Task: estimate the DFT (PBEsol) result for tetragonal ScTaO₄ (scandium tantalate) (P4̄m2, no. 115).
Answer: mean atomic volume 10.4 Å3/atom

Q: What does DFT (PBEsol) give for tetragonal AuLiSe (P4/mmm, no. 123)?
A: The mean atomic volume is 22.3 Å3/atom.